We ran HSE06 on r2SCAN+rVV10 geometries on a stack of MoSe2, WSe2 and MoSe2 (bottom to top) in AbA BcB CaC stacking (sites lettered from the bottom, anions in capitals, strained to a common lattice) (remark: not checked against measurements) and found that its share of the conduction band minimum on layer 2 from the bottom is 0.00 % and its share of the conduction band minimum on layer 3 from the bottom is 0.00 %.
When a stack of α-In2Se3-type In2S3 (fourfold side up), α-In2Se3-type In2S3 (fourfold side down) and α-In2Se3-type In2S3 (fourfold side down) (bottom to top) in AcBbA BcCaB CaAbC stacking (site letters run upward through the stack, cations lowercase and anions uppercase) is calculated with rev-vdW-DF2 with spin-orbit coupling (remark: not checked against measurements; rough, as the gap is nearly or fully closed), the share of the conduction band minimum on layer 2 from the bottom is 7 % and the share of the conduction band minimum on layer 3 from the bottom is 88 %.
When a 3-layer stack of GaS in AbbA CaaC AccA stacking (sites lettered from the bottom, anions in capitals) is calculated with HSE06 on r2SCAN+rVV10 geometries (remark: not checked against measurements), the share of the conduction band minimum on layer 2 from the bottom is 53 % and the share of the conduction band minimum on layer 3 from the bottom is 31 %.
We ran rev-vdW-DF2 with spin-orbit coupling on a WS₂/MoS₂/WS₂ trilayer with AbA CaC AbA stacking (site letters run upward, cations lowercase and anions uppercase, layers constrained to equal in-plane lattice constants) (remark: not checked against measurements) and found that its share of the conduction band minimum on layer 2 from the bottom is 70 % and its share of the conduction band minimum on layer 3 from the bottom is 15 %.